Yb-doped polar orthorhombic HfO₂ (Pca2₁) with Yb on 18.8% of cation sites and charge-compensating vacancies on 4.69% of O sites, zero external stress, one Hf₂₆Yb₆O₆₁ SQS supercell, one domain, index 1 for the long axis and 3 for the polar axis, pointing along P relative to fluorite by DFT-r2SCAN (remark: not checked against measurements; the polar phase is strongly distorted; a more distorted form of the stress-free polar phase is lower) -> 33 component of the piezoelectric stress tensor e 0.15 C/m2, 31 component of the piezoelectric stress tensor e 0.53 C/m2, 32 component of the piezoelectric stress tensor e -0.18 C/m2, 15 component of the piezoelectric stress tensor e 0.31 C/m2, 24 component of the piezoelectric stress tensor e 0.77 C/m2
gaseous Al(NH2), name: amidoaluminium by ωB97M-V//ωB97X-D3(BJ) -> vertical IP 8.55 eV
gas-phase ion-pair formation e⁻ + Ir(acac)(CO)2 → Ir(acac)(CO)⁻ + CO⁺ + e⁻, acac: acetylacetonato by B2GP-PLYP-D3(BJ)//ωB97X-D3(BJ) (remark: not checked against measurements) -> thermochemical threshold at 0 K 15.44 eV
amorphous In-Ga-Zn oxide (In:Ga:Zn = 2:1:3), O atom (bonded to 3 In and 1 Zn at 2.00 to 2.19 Å), defect-free, quenched sample 1 by r²SCAN with semicore states (remark: such values missed their lab check; a learned potential made the glass) -> electric quadrupole coupling constant C_Q of the O-17 nucleus 1.89 MHz
reaction C2H4* → 2 CH2* on Si-terminated hexagonal MoSi2(10-11) by r²SCAN+rVV10//rev-vdW-DF2 (remark: the same calculation in rev-vdW-DF2 missed its lab check; a much lower path may exist) -> activation energy (Ea) relative to the adsorbed reactant state 1.62 eV, saddle-point energy with respect to the gaseous reactant -0.07 eV
reaction Ti(N(CH3)2)* → Ti(CH3NCH2)* + H* on Si/Ti-terminated Ti5Si3(0001) by rev-vdW-DF2 (remark: this method missed its lab check; the program warned about an electronic state) -> activation energy (Ea) relative to the adsorbed reactant state 0.01 eV
K single atom on a free-standing 1H-WS₂ monolayer with a single O-for-S substitution in the top S layer, adsorption geometry, approach from the underside by r²SCAN+rVV10 (remark: this method missed its lab check) -> height above the mid-plane of the sheet -4.07 angstrom
elementary step cyclo[CCCHCHCHCH]* + O* -> cyclo[CCCCHCHCH]* + OH* on the Mo(321) surface by r²SCAN+rVV10//rev-vdW-DF2 (remark: the same calculation in rev-vdW-DF2 missed its lab check; the barrier may be too low, as DFT didn't follow the whole path) -> barrier height from the separately adsorbed reactants 1.65 eV
the reaction Co(Me-amd)* → Co(CH3NC(CH3)NCH2)* + H* on Co(0001), Me-amd: N,N'-dimethylacetamidinate by r²SCAN+rVV10//rev-vdW-DF2 (remark: the same calculation in rev-vdW-DF2 missed its lab check) -> activation energy (Ea) relative to the adsorbed reactant state 0.57 eV
amorphous InGaZnO4 of low density (5.53 g/cm³), Ga atom (bonded to 4 O at 1.82 to 1.87 Å) (the 2nd highest in coupling of 3 such), defect-free, quenched sample 1 by HSE06 on r²SCAN geometries (remark: such values missed their lab check; a learned potential made the glass) -> ⁷¹Ga quadrupole coupling constant (C_Q) 13.1 MHz
2H-MoTe₂ (monolayer, free-standing), defect: O₂_Te by DFT-HSE06 (remark: the spin is unsure; may be a broken-symmetry spin state; such sites, shapes and spins missed their lab check) -> total spin magnetization for charge state -2 2 μB
RuAl (space group Pm-3m), free-standing 2.95 nm thick (110) film, 14 atomic layers by PBEsol on rescaled r²SCAN geometries (remark: functionals differ widely on its moments) -> largest atomic moment, m_max 0.00 μB
isolated neutral Y–Tl diatomic system, lowest electronic state identified by scalar-relativistic r²SCAN -> HOMO energy at 1.4 Å -3.62 eV, HOMO energy at 1.5 Å -3.67 eV, HOMO energy at 1.6 Å -3.68 eV, HOMO energy at 1.8 Å -3.59 eV, HOMO energy at 2 Å -3.42 eV, HOMO energy at 2.2 Å -3.84 eV
H-terminated Si(111) (one H per surface Si atom), ordered monolayer of the alkene C10H20 (Si-H* + R-CH=CH2 → Si-CH2CH2R*, R = octyl), packing density 5.21 molecules/nm², 2 per supercell by rev-vdW-DF2 (remark: this kind of calculation missed its lab check; such changes were mostly too negative) -> work function shift ΔΦ on coating (vacuum-level step, excluding band bending) -0.89 eV
the gas-phase ion-pair formation e⁻ + styrene → Ph⁻ + C2H3⁺ + e⁻ by PBE0-D3(BJ)//ωB97X-D3(BJ) (remark: not checked against measurements) -> thermochemical threshold at 0 K 12.64 eV
free-standing (010) slab of monoclinic (P21/c) HfO₂ with 8 cation layers, clean slab by r²SCAN on r²SCAN+rVV10 geometries (remark: not checked against measurements) -> surface formation energy (mean of both faces) 1.58 J/m2, E_rel (reference: bulk monoclinic P21/c) 325.8 meV per cation, magnitude of the vacuum potential step across the slab 0.00 eV
bare GaSb(110) surface, surface Ga atom (bonded to 3 Sb; 0.8 Å below the surface's top heavy atom; one of 6 alike) by r²SCAN+rVV10 -> shortest Ga–Sb bond 2.61 angstrom, longest Ga–Sb bond 2.63 angstrom
a-SiO₂ (F coverage: 4.1 nm⁻²), (cyclopentadienyl)tris(dimethylamido)hafnium adsorbed, 1.45 nm² supercell by transition-state theory on ωB97M-V//r²SCAN+rVV10 (remark: not checked against measurements; one patch of a glass that a learned potential made; the slab has a lower form) -> decadic logarithm of the molecular desorption rate constant in s⁻¹ at 150 °C 11.8
polar orthorhombic (Pca21) Hf0.5Zr0.5O2 with Sc on 6.25% of the cation sites and compensating vacancies on 1.56% of the O sites, (001) film at +2% biaxial strain, one quasi-random Hf15Zr15Sc2O63 cell by r²SCAN+rVV10 -> cell volume normalized per cation site 34.46 Å3, d_polar, anion average, referenced to fluorite sites 0.252 angstrom, average in-plane stress (positive = tensile, negative = compressive) 8.2 GPa
nitrogen in fcc copper at the (111)/(1̄1̄5)[11̄0] asymmetric tilt boundary (Σ = 9), one impurity atom per 1.00 nm² by DFT-PBEsol (remark: only its sign in r2SCAN was checked against measurements) -> Rice-Wang strengthening energy per solute atom (positive = strengthening, negative = embrittling), solute in its most stable site on either fracture surface -1.12 eV
GaN(0001) with NH₂ and NH₃ coadsorbed in a 3:1 ratio and occupying all top-layer Ga sites, band of the less bonded N-H stretch of hydrogen-bonded NH2 bonded to Ga (3 modes per cell), cell area 1.0 nm² by rev-vdW-DF2 (remark: not checked against measurements; the slab has an unscreened polarization field) -> infrared intensity I⊥ (per cell, field perpendicular to the surface plane) 0.0 km/mol
monoclinic ordered Hf₀.₅Zr₀.₅O₂ (space group Pc, #7), N dopant on an O site (NO), polar orthorhombic phase, Hf and Zr in alternate (001) planes, charge +2, spin 1/2, on the O site with 2 Hf and 1 Zr at a mean 2.11 Å, about C1 symmetry, nucleus: Zr with 7 O at 2.02 to 2.45 Å, 3.25 Å from the atom with the most spin by DFT-HSE06 -> quadrupolar coupling constant of ⁹¹Zr -57.7 MHz, quadrupolar asymmetry parameter ηQ 0.18, Voronoi atomic spin population ρ 0.008 electrons, spin-up minus spin-down s occupation in the atom's PAW sphere 0.002 electrons, Np↑ − Np↓ in the atom's PAW sphere 0.001 electrons, d-orbital spin population in the atom's PAW sphere 0.003 electrons
3C-silicon carbide, carbon monovacancy (V_C), q = +2 by DFT-r2SCAN (remark: a lower structure may have been missed; this charge state may not be the stable one) -> silicon–vacancy separation for the 4 closest silicon atoms 2.01 angstrom
amorphous indium gallium zinc oxide with an atomic ratio of In:Ga:Zn = 3:1:1, Zn atom (neighbours O at 1.88, 1.94, 1.96 and 2.02 Å; nearest metal Ga at 2.90 Å), defect-free quenched configuration #3 by HSE06 ΔSCF on r²SCAN geometries (remark: not checked against measurements; a learned potential made the glass) -> Zn 2p BE shift vs. mean Zn BE of the defect-free film 0.08 eV
vacancy-compensated Be-doped wurtzite AlN (Be on 6.25% of cation sites, vacancies on 2.08% of N sites), unstressed, disorder represented by a single Al₄₅Be₃N₄₇ quasirandom cell by DFT-HSE06 (remark: not checked against measurements) -> cell parameter a 3.101 angstrom, lattice parameter c 4.946 angstrom
an adlayer of atomic P on Ru/Si-terminated CsCl-type RuSi(110), 0.97 nm² cell by RPBE//rev-vdW-DF2 (remark: not checked against measurements) -> integral formation energy per adsorbate at 16.5 nm⁻², PH₃(g)/H₂(g) references 0.01 eV
one ruthenium atom on an unsupported 1T-phase HfSe₂ monolayer with one selenium vacancy on the upper side by HSE06+rVV10 on r²SCAN+rVV10 geometries (remark: the same calculation in r2SCAN+rVV10 missed its lab check; may not be converged) -> depth of the deepest binding site below the free-atom energy (positive if bound) 5.14 eV, energy at the penetration transition state, referenced to the free atom -3.85 eV, energy relative to an adatom on the pristine sheet at its deepest site -1.04 eV, energy at the top of the pass-through path measured from the adatom state on the pristine monolayer 0.24 eV
Sn_Ga near the a-Al₂O₃/a-InGa₃Zn₂O₈ interface, within non-crystalline InGa₃Zn₂O₈, 0.7 Å from interface no. 1 by TASK (remark: one site in one model; the glass itself may hold the carrier; includes a wider rearrangement of the stack; the same calculation in HSE06 missed its lab check) -> defect level (+1/-1) above EV of a-InGa₃Zn₂O₈ 2.23 eV
amorphous In-Zn oxide (In:Zn = 1:3), O atom (bonded to 4 Zn; 3.73 Å from the defect) at interstitial H (charge -1; as a hydroxyl; nearest metals Zn at 2.3 Å, Zn at 2.5 Å, Zn at 2.6 Å, In at 2.7 Å and Zn at 3.0 Å) by DFT-r2SCAN (remark: such values missed their lab check; a learned potential made the glass; it may ionize in a larger cell; metals trap two of the electrons, and in HSE06 such forms are almost never as stable as charge +1) -> electric quadrupole coupling constant C_Q of the O-17 nucleus -1.71 MHz, ηQ 0.89
an O vacancy holding two H in amorphous In-Ga-Zn oxide (In:Ga:Zn = 1:4:1), mean over sites by HISS + transition-state theory with r²SCAN prefactors (remark: a learned potential made the glass; not checked against measurements) -> base-10 logarithm of the transition-state-theory rate (per second) of the lowest-barrier H hop between metal neighbors, q = 0, 100 °C -0.3, base-10 logarithm of the transition-state-theory rate (per second) of the lowest-barrier H hop between metal neighbors, q = 0, 250 °C 3.5, base-10 logarithm of the transition-state-theory rate (per second) of the lowest-barrier H hop between metal neighbors, q = 0, 400 °C 5.6
one He atom on free-standing monolayer h-BN with a four-atom hole (one N and its three neighbours) whose 6 rim atoms are replaced by O by transition-state theory on RPBE-D3(0) on r²SCAN+rVV10 geometries (remark: not checked against measurements; rough, by a factor of ten or more; no tunnelling) -> log₁₀ of the per-pore translocation rate in s⁻¹ from gas at 25 °C and 1 bar 4.5, log₁₀ of the per-pore translocation rate in s⁻¹ from gas at 400 °C and 1 bar 6.1
amorphous gallium-zinc oxide (5:1 Ga:Zn), Zn atom (bonded to 4 O; to 5 O without the defect; 3.02 Å from the defect) at interstitial H (charge +1; as a hydroxyl; nearest metals Ga at 2.5 Å, Ga at 2.5 Å, Zn at 2.5 Å, Zn at 2.5 Å and Ga at 2.6 Å) by HSE06 on r²SCAN geometries (remark: such values missed their lab check; a learned potential made the glass; includes a lasting rearrangement of the glass) -> zinc-67 quadrupolar coupling C_Q 15.6 MHz